Calculated properties

Formula, Symmetry, Functional, Average interband dielectric loss factor ε″ over the 800–2500 nm band
Mn2FeRh, I-4m2, r2SCAN, 36
orthorhombic ordered Hf0.5Ti0.5Si, Pmc21, r2SCAN, 41